Relaxed structures from a DFT study of W substituting for Ti at the coincidence interface of C54 TiSi2(001) with Ta-terminated WC-type TaN(0001)

They can include metastable forms and reference structures, such as a clean host or a free molecule. Learned potentials proposed many of the starting structures, and made any amorphous part.

A slab (N57Si84Ta76Ti41W), relaxed in r2SCAN with the first 59 atoms held:
259
Lattice="11.873 4.1324 0 2.3153 12.3972 0 0 0 34.83" pbc="T T F"
N 11.844 4.145 13.745
N 8.96 4.377 13.738
N 6.085 4.59 13.733
N 10.556 6.762 13.746
N 7.686 6.989 13.722
N 4.837 7.207 13.717
N 1.982 7.398 13.747
N 12.201 9.172 13.735
N 6.466 9.595 13.705
N 3.54 9.807 13.711
N 9.671 14.342 13.713
N 4.454 2.196 13.775
N 1.575 2.393 13.783
N 3.201 4.788 13.755
N 9.325 9.377 13.777
N 10.945 11.767 13.788
N 8.063 11.978 13.762
N 5.159 12.203 13.761
N 12.563 14.166 13.763
Ta 7.452 3.585 15.12
Ta 4.952 8.907 15.101
Ta 4.6 3.892 15.247
Ta 1.677 4.059 15.21
Ta 11.893 5.793 15.221
Ta 8.993 6.063 15.205
Ta 6.201 6.26 15.228
Ta 3.402 6.442 15.21
Ta 10.73 8.451 15.205
Ta 7.803 8.623 15.22
Ta 2.095 9.028 15.248
Ta 12.369 10.837 15.216
Ta 6.556 11.261 15.179
Ta 3.634 11.432 15.209
Ta 11.091 13.462 15.218
Ta 8.157 13.649 15.183
Ta 2.965 1.464 15.34
Ta 9.436 11.041 15.331
Ta 12.641 15.888 15.252
Si 10.111 5.504 17.448
Si 2.297 7.098 17.423
Si 11.968 9.564 17.449
Si 7.32 9.838 17.435
Si 5.025 10.939 17.399
Si 9.688 13.972 17.405
Si 5.088 2.686 17.46
Si 5.08 5.472 17.479
Si 7.348 7.04 17.46
Si 12.4 7.008 17.458
Ti 7.539 4.386 17.619
Ti 4.884 8.118 17.614
Si 2.646 9.87 17.597
Si 12.076 15.005 17.581
Ti 2.792 4.176 17.679
Ti 9.619 8.371 17.657
Ti 11.904 12.332 17.666
Ti 2.766 12.532 17.655
Ti 7.364 12.45 17.655
Si 2.771 1.491 17.88
Si 9.625 11.016 17.877
Ta 2.973 1.469 6.51
Ta 7.47 3.642 6.503
Ta 4.588 3.86 6.507
Ta 1.707 4.078 6.51
Ta 11.966 5.819 6.509
Ta 9.086 6.036 6.504
Ta 6.204 6.253 6.501
Ta 3.323 6.47 6.504
Ta 10.701 8.429 6.508
Ta 7.821 8.647 6.503
Ta 4.939 8.864 6.5
Ta 2.058 9.081 6.504
Ta 12.316 10.82 6.508
Ta 9.436 11.039 6.509
Ta 6.555 11.258 6.506
Ta 3.674 11.475 6.505
Ta 11.05 13.43 6.507
Ta 8.169 13.648 6.508
Ta 12.666 15.823 6.506
N 4.471 2.192 7.983
N 1.591 2.411 7.985
N 11.849 4.152 7.981
N 8.969 4.368 7.977
N 6.086 4.585 7.976
N 3.206 4.802 7.981
N 10.585 6.762 7.981
N 7.704 6.979 7.975
N 4.822 7.195 7.974
N 1.941 7.413 7.979
N 12.2 9.153 7.983
N 9.32 9.373 7.981
N 6.439 9.59 7.975
N 3.556 9.807 7.976
N 10.934 11.763 7.983
N 8.055 11.981 7.982
N 5.172 12.2 7.981
N 12.549 14.155 7.979
N 9.668 14.371 7.98
Ta 2.971 1.469 9.411
Ta 7.468 3.642 9.397
Ta 4.586 3.859 9.404
Ta 1.706 4.077 9.408
Ta 11.964 5.819 9.407
Ta 9.084 6.036 9.399
Ta 6.204 6.253 9.395
Ta 3.322 6.469 9.399
Ta 10.7 8.429 9.405
Ta 7.821 8.647 9.398
Ta 4.939 8.864 9.392
Ta 2.058 9.08 9.4
Ta 12.316 10.82 9.406
Ta 9.436 11.039 9.409
Ta 6.554 11.258 9.401
Ta 3.672 11.475 9.401
Ta 11.05 13.429 9.404
Ta 8.168 13.647 9.404
Ta 12.665 15.823 9.402
N 4.823 7.195 10.845
N 6.442 9.592 10.847
N 3.555 9.808 10.849
N 4.466 2.191 10.867
N 1.59 2.409 10.869
N 11.846 4.152 10.86
N 8.968 4.368 10.852
N 6.084 4.584 10.852
N 3.205 4.799 10.859
N 10.582 6.762 10.859
N 7.703 6.98 10.851
N 1.944 7.412 10.858
N 12.2 9.154 10.862
N 9.322 9.376 10.861
N 10.935 11.761 10.864
N 8.057 11.98 10.861
N 5.171 12.204 10.863
N 12.551 14.155 10.859
N 9.668 14.368 10.854
Ta 2.965 1.468 12.334
Ta 7.467 3.639 12.291
Ta 4.583 3.855 12.313
Ta 1.704 4.075 12.317
Ta 11.957 5.819 12.316
Ta 9.082 6.037 12.303
Ta 6.2 6.252 12.294
Ta 3.327 6.464 12.304
Ta 10.699 8.433 12.312
Ta 7.825 8.654 12.299
Ta 4.942 8.866 12.281
Ta 2.059 9.081 12.308
Ta 12.321 10.821 12.314
Ta 9.443 11.039 12.332
Ta 6.557 11.261 12.303
Ta 3.67 11.477 12.304
Ta 11.054 13.424 12.311
Ta 8.168 13.643 12.307
Ta 12.662 15.821 12.311
Ti 3.793 6.248 19.616
Ti 8.613 6.255 19.62
Si 8.686 3.512 19.707
Si 6.181 4.845 19.687
Si 10.972 4.841 19.722
Si 1.404 4.876 19.696
Si 11.001 7.624 19.681
Si 6.229 7.654 19.69
Si 3.728 8.991 19.702
Ti 6.155 10.378 19.697
Si 13.293 11.798 19.72
Ti 8.564 14.524 19.71
Ti 1.463 2.148 19.806
Si 3.92 3.481 19.78
Si 8.488 9.026 19.771
Ti 10.942 10.354 19.801
Si 3.856 11.784 19.79
Si 8.53 11.792 19.828
Si 6.195 13.111 19.831
Si 10.864 13.128 19.799
Ti 13.3 14.52 19.778
Si 3.785 4.879 21.841
Si 8.553 4.875 21.839
Ti 6.204 6.244 21.837
Si 3.852 7.624 21.82
Si 8.612 7.624 21.841
Si 6.134 8.968 21.841
Si 1.451 0.726 21.9
Ti 3.847 2.132 21.917
Si 1.502 3.548 21.909
Si 6.274 3.531 21.861
Ti 1.439 6.254 21.866
Ti 10.97 6.251 21.867
Si 10.897 8.949 21.897
Ti 3.792 10.364 21.871
Ti 8.548 10.371 21.909
Si 6.193 11.746 21.894
Si 10.942 11.783 21.889
Si 13.273 13.116 21.874
Si 8.512 13.153 21.9
Ti 10.915 14.542 21.885
Si 13.323 15.917 21.887
Si 4.965 6.912 23.946
Si 0.314 1.44 24.012
Si 2.603 2.805 24.041
Si 7.377 2.806 24.029
Ti 5.017 4.186 23.988
Ti 9.777 4.19 24.002
Si 2.657 5.565 24.019
Si 7.429 5.57 23.999
Si 9.722 6.933 23.998
Ti 2.626 8.31 23.982
Ti 7.373 8.308 23.982
Ti 12.13 8.318 24.031
Si 5.032 9.702 23.963
Si 9.789 9.697 24.029
Si 12.061 11.02 23.979
Si 2.579 11.067 24.007
Si 7.332 11.063 23.996
Ti 9.738 12.449 24.011
Ti 4.988 12.456 24.014
Si 7.392 13.85 23.999
Si 12.172 13.873 23.972
Si 5.062 2.793 26.125
Si 4.994 5.585 26.106
Si 9.798 5.586 26.129
Si 7.306 6.945 26.136
Si 12.125 6.911 26.148
Si 2.551 6.95 26.134
Ti 4.971 8.304 26.082
Si 2.672 9.688 26.132
Si 7.367 9.72 26.119
Si 12.09 9.732 26.138
Si 4.98 11.038 26.125
Ti 7.388 12.46 26.114
W 12.119 12.451 26.065
Si 12.129 15.176 26.12
Si 2.735 1.421 26.168
Ti 2.626 4.184 26.229
Ti 7.42 4.194 26.215
Ti 9.739 8.306 26.213
Si 9.679 11.072 26.16
Ti 2.611 12.453 26.197
Si 9.809 13.819 26.154
Ti 1.541 2.153 28.245
Ti 3.699 6.208 28.231
Ti 8.503 6.225 28.22
Si 8.35 8.999 28.241
Si 3.99 11.807 28.244
Ti 8.656 14.536 28.249
Ti 13.409 14.54 28.244
Si 8.789 3.326 28.277
Si 4.05 3.374 28.266
Si 10.771 4.924 28.283
Si 1.242 5.039 28.283
Si 5.997 4.992 28.253
Si 11.141 7.562 28.293
Si 6.093 7.652 28.308
Si 3.832 8.886 28.285
Ti 6.156 10.37 28.293
Ti 10.836 10.382 28.269
Si 8.495 11.829 28.316
Si 13.208 11.847 28.31
Si 6.259 13.09 28.338
Si 11.064 13.072 28.317

A slab (N57Si84Ta76Ti41W), relaxed in r2SCAN with the first 59 atoms held:
259
Lattice="11.873 4.1324 0 2.3153 12.3972 0 0 0 34.83" pbc="T T F"
N 11.844 4.145 13.745
N 8.96 4.377 13.738
N 6.085 4.59 13.733
N 10.556 6.762 13.746
N 7.686 6.989 13.722
N 4.837 7.207 13.717
N 1.982 7.398 13.747
N 12.201 9.172 13.735
N 6.466 9.595 13.705
N 3.54 9.807 13.711
N 9.671 14.342 13.713
N 4.454 2.196 13.775
N 1.575 2.393 13.783
N 3.201 4.788 13.755
N 9.325 9.377 13.777
N 10.945 11.767 13.788
N 8.063 11.978 13.762
N 5.159 12.203 13.761
N 12.563 14.166 13.763
Ta 7.452 3.585 15.12
Ta 4.952 8.907 15.101
Ta 4.6 3.892 15.247
Ta 1.677 4.059 15.21
Ta 11.893 5.793 15.221
Ta 8.993 6.063 15.205
Ta 6.201 6.26 15.228
Ta 3.402 6.442 15.21
Ta 10.73 8.451 15.205
Ta 7.803 8.623 15.22
Ta 2.095 9.028 15.248
Ta 12.369 10.837 15.216
Ta 6.556 11.261 15.179
Ta 3.634 11.432 15.209
Ta 11.091 13.462 15.218
Ta 8.157 13.649 15.183
Ta 2.965 1.464 15.34
Ta 9.436 11.041 15.331
Ta 12.641 15.888 15.252
Si 10.111 5.504 17.448
Si 2.297 7.098 17.423
Si 11.968 9.564 17.449
Si 7.32 9.838 17.435
Si 5.025 10.939 17.399
Si 9.688 13.972 17.405
Si 5.088 2.686 17.46
Si 5.08 5.472 17.479
Si 7.348 7.04 17.46
Si 12.4 7.008 17.458
Ti 7.539 4.386 17.619
Ti 4.884 8.118 17.614
Si 2.646 9.87 17.597
Si 12.076 15.005 17.581
Ti 2.792 4.176 17.679
Ti 9.619 8.371 17.657
Ti 11.904 12.332 17.666
Ti 2.766 12.532 17.655
Ti 7.364 12.45 17.655
Si 2.771 1.491 17.88
Si 9.625 11.016 17.877
Ta 2.973 1.469 6.51
Ta 7.47 3.642 6.503
Ta 4.588 3.86 6.507
Ta 1.707 4.078 6.51
Ta 11.966 5.819 6.509
Ta 9.086 6.036 6.504
Ta 6.204 6.253 6.501
Ta 3.323 6.47 6.504
Ta 10.701 8.429 6.508
Ta 7.821 8.647 6.503
Ta 4.939 8.864 6.5
Ta 2.058 9.081 6.504
Ta 12.316 10.82 6.508
Ta 9.436 11.039 6.509
Ta 6.555 11.258 6.506
Ta 3.674 11.475 6.506
Ta 11.05 13.43 6.507
Ta 8.169 13.648 6.508
Ta 12.666 15.823 6.506
N 4.471 2.192 7.983
N 1.591 2.411 7.985
N 11.849 4.152 7.981
N 8.969 4.368 7.977
N 6.086 4.585 7.976
N 3.206 4.802 7.981
N 10.585 6.762 7.981
N 7.704 6.979 7.975
N 4.822 7.195 7.974
N 1.941 7.413 7.979
N 12.2 9.153 7.983
N 9.32 9.373 7.981
N 6.439 9.59 7.975
N 3.556 9.807 7.976
N 10.934 11.763 7.983
N 8.055 11.981 7.982
N 5.172 12.2 7.981
N 12.549 14.155 7.98
N 9.668 14.371 7.98
Ta 2.971 1.469 9.411
Ta 7.468 3.642 9.397
Ta 4.586 3.859 9.404
Ta 1.707 4.077 9.408
Ta 11.964 5.819 9.407
Ta 9.084 6.036 9.399
Ta 6.204 6.253 9.395
Ta 3.322 6.469 9.399
Ta 10.7 8.429 9.405
Ta 7.821 8.647 9.398
Ta 4.939 8.864 9.392
Ta 2.058 9.08 9.4
Ta 12.316 10.82 9.406
Ta 9.436 11.039 9.409
Ta 6.554 11.258 9.401
Ta 3.672 11.475 9.402
Ta 11.05 13.429 9.404
Ta 8.168 13.647 9.404
Ta 12.665 15.823 9.402
N 4.823 7.195 10.845
N 6.442 9.592 10.847
N 3.555 9.808 10.849
N 4.466 2.191 10.867
N 1.59 2.409 10.869
N 11.846 4.152 10.86
N 8.968 4.368 10.852
N 6.084 4.584 10.852
N 3.205 4.799 10.859
N 10.582 6.762 10.859
N 7.703 6.98 10.851
N 1.944 7.412 10.858
N 12.2 9.154 10.862
N 9.322 9.376 10.861
N 10.935 11.761 10.865
N 8.057 11.98 10.861
N 5.171 12.204 10.863
N 12.551 14.155 10.859
N 9.668 14.368 10.855
Ta 2.965 1.468 12.335
Ta 7.467 3.639 12.291
Ta 4.583 3.855 12.313
Ta 1.704 4.075 12.317
Ta 11.957 5.819 12.316
Ta 9.082 6.037 12.303
Ta 6.2 6.252 12.294
Ta 3.327 6.464 12.304
Ta 10.699 8.433 12.312
Ta 7.825 8.654 12.299
Ta 4.942 8.866 12.281
Ta 2.059 9.081 12.308
Ta 12.321 10.821 12.314
Ta 9.443 11.039 12.332
Ta 6.557 11.261 12.303
Ta 3.67 11.477 12.304
Ta 11.054 13.424 12.311
Ta 8.168 13.643 12.307
Ta 12.662 15.821 12.311
Ti 3.792 6.248 19.623
Ti 8.613 6.252 19.617
Si 8.685 3.512 19.709
Si 6.181 4.845 19.69
Si 10.971 4.839 19.721
Si 1.404 4.876 19.698
Si 11 7.624 19.68
Si 6.228 7.651 19.689
Si 3.726 8.989 19.703
Ti 6.154 10.378 19.692
Si 13.292 11.802 19.725
Ti 8.565 14.523 19.716
Ti 1.461 2.149 19.804
Si 3.919 3.481 19.785
Si 8.489 9.025 19.769
Ti 10.943 10.355 19.8
Si 3.855 11.783 19.788
Si 8.532 11.794 19.829
Si 6.195 13.112 19.83
Si 10.866 13.122 19.807
Ti 13.3 14.519 19.777
Si 8.547 4.875 21.837
Ti 6.204 6.247 21.841
Si 3.847 7.624 21.829
Si 8.62 7.622 21.83
Si 6.135 8.973 21.831
Si 1.443 0.727 21.891
Ti 3.847 2.127 21.922
Si 1.507 3.548 21.909
Si 6.272 3.532 21.875
Si 3.786 4.876 21.855
Ti 1.44 6.251 21.869
Ti 10.97 6.251 21.863
Si 10.905 8.954 21.898
Ti 3.785 10.365 21.873
Ti 8.554 10.37 21.908
Si 6.19 11.738 21.885
Si 10.946 11.774 21.898
Si 13.269 13.124 21.882
Si 8.516 13.152 21.909
Ti 10.912 14.544 21.888
Si 13.316 15.911 21.888
Si 0.307 1.436 24.011
Si 2.599 2.797 24.048
Si 7.367 2.8 24.04
Ti 5.016 4.186 24.007
Ti 9.77 4.195 23.999
Si 2.666 5.569 24.031
Si 7.43 5.575 24.005
Si 4.964 6.917 23.959
Si 9.727 6.934 23.993
Ti 2.621 8.304 23.991
Ti 7.379 8.297 23.951
Ti 12.134 8.312 24.031
Si 5.029 9.692 23.957
Si 9.798 9.697 24.028
Si 2.57 11.07 24.012
Si 7.334 11.074 23.989
Si 12.096 11.053 23.988
Ti 4.984 12.468 23.985
Ti 9.742 12.456 24.021
Si 7.393 13.847 24.015
Si 12.138 13.841 23.982
Si 7.464 9.692 26.041
Si 4.894 11.058 26.044
Si 5.042 2.78 26.15
Si 4.999 5.602 26.124
Si 9.77 5.583 26.123
Si 12.153 6.911 26.146
Si 7.319 6.953 26.13
Ti 4.993 8.321 26.1
Si 2.656 9.685 26.148
Si 12.111 9.731 26.142
Ti 7.362 12.439 26.138
Ti 12.113 12.451 26.103
Si 12.111 15.177 26.123
Si 2.724 1.414 26.165
Ti 2.642 4.181 26.238
Ti 7.398 4.199 26.222
Si 2.56 6.951 26.162
Ti 9.764 8.3 26.192
Si 9.693 11.072 26.174
Ti 2.595 12.456 26.191
Si 9.793 13.821 26.187
W 6.174 10.37 27.967
Ti 8.526 6.309 28.24
Ti 1.514 2.051 28.265
Si 4.044 3.422 28.284
Si 8.756 3.363 28.262
Si 1.269 4.996 28.273
Si 6.01 5 28.263
Si 10.766 4.955 28.264
Ti 3.779 6.322 28.27
Si 11.134 7.528 28.279
Si 6.209 7.797 28.339
Si 3.929 9.074 28.334
Si 8.393 9.062 28.3
Ti 10.846 10.366 28.296
Si 3.96 11.683 28.305
Si 13.218 11.823 28.324
Si 11.045 13.084 28.341
Ti 8.566 14.442 28.289
Ti 13.388 14.55 28.271
Si 8.411 11.668 28.373
Si 6.136 12.938 28.376

A slab (N57Si84Ta76Ti41W), relaxed in r2SCAN with the first 59 atoms held:
259
Lattice="11.873 4.1324 0 2.3153 12.3972 0 0 0 34.83" pbc="T T F"
N 11.844 4.145 13.745
N 8.96 4.377 13.738
N 6.085 4.59 13.733
N 10.556 6.762 13.746
N 7.686 6.989 13.722
N 4.837 7.207 13.717
N 1.982 7.398 13.747
N 12.201 9.172 13.735
N 6.466 9.595 13.705
N 3.54 9.807 13.711
N 9.671 14.342 13.713
N 4.454 2.196 13.775
N 1.575 2.393 13.783
N 3.201 4.788 13.755
N 9.325 9.377 13.777
N 10.945 11.767 13.788
N 8.063 11.978 13.762
N 5.159 12.203 13.761
N 12.563 14.166 13.763
Ta 7.452 3.585 15.12
Ta 4.952 8.907 15.101
Ta 4.6 3.892 15.247
Ta 1.677 4.059 15.21
Ta 11.893 5.793 15.221
Ta 8.993 6.063 15.205
Ta 6.201 6.26 15.228
Ta 3.402 6.442 15.21
Ta 10.73 8.451 15.205
Ta 7.803 8.623 15.22
Ta 2.095 9.028 15.248
Ta 12.369 10.837 15.216
Ta 6.556 11.261 15.179
Ta 3.634 11.432 15.209
Ta 11.091 13.462 15.218
Ta 8.157 13.649 15.183
Ta 2.965 1.464 15.34
Ta 9.436 11.041 15.331
Ta 12.641 15.888 15.252
Si 10.111 5.504 17.448
Si 2.297 7.098 17.423
Si 11.968 9.564 17.449
Si 7.32 9.838 17.435
Si 5.025 10.939 17.399
Si 9.688 13.972 17.405
Si 5.088 2.686 17.46
Si 5.08 5.472 17.479
Si 7.348 7.04 17.46
Si 12.4 7.008 17.458
Ti 7.539 4.386 17.619
Ti 4.884 8.118 17.614
Si 2.646 9.87 17.597
Si 12.076 15.005 17.581
Ti 2.792 4.176 17.679
Ti 9.619 8.371 17.657
Ti 11.904 12.332 17.666
Ti 2.766 12.532 17.655
Ti 7.364 12.45 17.655
Si 2.771 1.491 17.88
Si 9.625 11.016 17.877
W 7.718 6.984 4.558
Ta 2.973 1.469 6.508
Ta 7.473 3.67 6.492
Ta 4.579 3.846 6.5
Ta 1.694 4.076 6.509
Ta 11.982 5.818 6.502
Ta 9.092 6.033 6.499
Ta 6.2 6.25 6.493
Ta 3.302 6.471 6.5
Ta 10.675 8.418 6.496
Ta 7.821 8.653 6.498
Ta 4.961 8.847 6.489
Ta 2.068 9.076 6.499
Ta 12.306 10.813 6.504
Ta 9.446 11.056 6.505
Ta 6.547 11.272 6.499
Ta 3.683 11.463 6.506
Ta 11.047 13.442 6.502
Ta 8.174 13.661 6.508
Ta 12.676 15.806 6.502
N 4.469 2.194 7.983
N 1.591 2.408 7.984
N 11.852 4.149 7.976
N 8.963 4.34 7.99
N 6.09 4.556 7.988
N 3.201 4.801 7.976
N 10.607 6.779 7.994
N 7.704 6.979 7.979
N 4.801 7.215 7.985
N 1.938 7.411 7.976
N 12.199 9.155 7.971
N 9.348 9.381 7.994
N 6.413 9.603 7.987
N 3.555 9.806 7.965
N 10.934 11.766 7.979
N 8.056 11.986 7.977
N 5.174 12.201 7.981
N 12.552 14.154 7.976
N 9.67 14.372 7.969
Ta 2.971 1.469 9.412
Ta 7.468 3.637 9.396
Ta 4.587 3.859 9.404
Ta 1.707 4.077 9.407
Ta 11.964 5.819 9.407
Ta 9.086 6.035 9.4
Ta 6.202 6.252 9.395
Ta 3.322 6.47 9.399
Ta 10.704 8.431 9.405
Ta 7.821 8.649 9.399
Ta 4.935 8.867 9.391
Ta 2.056 9.08 9.398
Ta 12.316 10.822 9.404
Ta 9.436 11.039 9.409
Ta 6.554 11.258 9.401
Ta 3.672 11.475 9.401
Ta 11.052 13.429 9.402
Ta 8.168 13.647 9.404
Ta 12.664 15.822 9.403
N 4.822 7.195 10.847
N 6.441 9.594 10.849
N 3.553 9.808 10.85
N 4.465 2.191 10.867
N 1.59 2.409 10.87
N 11.847 4.151 10.862
N 8.969 4.366 10.854
N 6.084 4.583 10.854
N 3.204 4.799 10.861
N 10.583 6.763 10.862
N 7.703 6.98 10.851
N 1.943 7.413 10.857
N 12.2 9.155 10.863
N 9.323 9.377 10.863
N 10.935 11.762 10.864
N 8.057 11.981 10.863
N 5.17 12.204 10.864
N 12.551 14.154 10.859
N 9.669 14.367 10.855
Ta 2.965 1.468 12.334
Ta 7.467 3.639 12.291
Ta 4.583 3.856 12.313
Ta 1.704 4.075 12.316
Ta 11.957 5.819 12.315
Ta 9.082 6.037 12.301
Ta 6.2 6.252 12.292
Ta 3.327 6.464 12.303
Ta 10.699 8.433 12.312
Ta 7.825 8.654 12.297
Ta 4.941 8.866 12.281
Ta 2.059 9.081 12.307
Ta 12.321 10.821 12.313
Ta 9.442 11.039 12.331
Ta 6.557 11.261 12.302
Ta 3.669 11.477 12.304
Ta 11.054 13.424 12.31
Ta 8.168 13.643 12.307
Ta 12.662 15.82 12.31
Ti 3.792 6.247 19.619
Ti 8.614 6.258 19.62
Si 8.685 3.514 19.711
Si 6.185 4.843 19.691
Si 10.971 4.838 19.719
Si 1.405 4.873 19.683
Si 10.998 7.629 19.68
Si 6.227 7.656 19.692
Si 3.724 8.99 19.703
Ti 6.156 10.377 19.699
Si 13.295 11.808 19.716
Ti 8.561 14.521 19.723
Ti 1.454 2.143 19.792
Si 3.912 3.47 19.783
Si 8.492 9.027 19.784
Ti 10.947 10.358 19.797
Si 3.854 11.775 19.789
Si 8.534 11.792 19.836
Si 6.187 13.1 19.835
Si 10.864 13.127 19.808
Ti 13.298 14.52 19.77
Si 3.801 4.869 21.846
Si 8.539 4.872 21.833
Ti 6.202 6.247 21.835
Ti 1.436 6.251 21.839
Si 3.857 7.623 21.824
Si 1.451 0.725 21.883
Ti 3.86 2.115 21.924
Si 1.506 3.546 21.876
Si 6.269 3.534 21.887
Ti 10.962 6.254 21.857
Si 8.61 7.628 21.853
Si 6.136 8.967 21.859
Si 10.892 8.959 21.886
Ti 3.796 10.362 21.877
Ti 8.543 10.378 21.932
Si 6.208 11.735 21.911
Si 10.942 11.779 21.896
Si 8.508 13.15 21.93
Si 13.267 13.126 21.867
Ti 10.91 14.548 21.894
Si 13.312 15.91 21.883
Si 0.282 1.431 23.986
Si 2.599 2.781 23.986
Si 7.36 2.796 24.049
Ti 5.005 4.188 24.034
Ti 9.768 4.222 23.999
Si 2.673 5.59 23.967
Si 7.426 5.584 24.012
Si 4.984 6.928 23.976
Si 9.726 6.927 24.019
Ti 2.629 8.312 23.975
Ti 7.383 8.304 24.006
Ti 12.138 8.309 23.996
Si 5.032 9.695 23.991
Si 9.779 9.702 24.038
Si 12.113 11.045 23.969
Si 2.576 11.065 23.978
Ti 4.971 12.437 23.996
Ti 9.75 12.462 24.029
Si 12.132 13.84 23.977
Si 7.359 11.082 24.085
Si 7.388 13.825 24.081
Si 2.697 1.422 26.109
Ti 2.639 4.163 26.083
Si 7.319 6.839 26.146
Si 2.582 6.947 26.108
Si 12.101 6.91 26.09
Si 2.654 9.688 26.114
Si 7.302 9.662 26.141
Si 12.21 9.677 26.098
Si 4.979 11.063 26.129
Si 9.89 11.068 26.104
Ti 2.591 12.438 26.114
Ti 12.124 12.452 26.089
Si 12.107 15.216 26.073
Si 4.95 2.792 26.202
Ti 7.284 4.16 26.228
Si 5.034 5.665 26.174
Ti 5.002 8.32 26.153
Ti 9.776 8.352 26.176
Si 9.798 13.815 26.226
Si 9.557 5.651 26.255
Ti 7.406 12.45 26.287
Si 8.685 10.292 27.985
Ti 1.35 1.965 28.205
Si 8.762 3.33 28.182
Si 10.754 4.947 28.167
Si 11.091 7.547 28.2
Ti 11.212 10.382 28.24
Si 3.847 11.67 28.22
Ti 13.354 14.661 28.216
Ti 6.288 2.206 28.29
Si 1.424 4.579 28.322
Ti 3.576 6.251 28.295
Si 3.661 9.033 28.3
Ti 6.123 10.359 28.29
Si 13.279 12.075 28.345
Si 5.872 13.109 28.308
Si 3.573 3.398 28.39
Si 5.586 4.714 28.353
Si 11.048 13.139 28.381
Si 5.63 7.84 28.7
Si 7.879 12.263 29.065
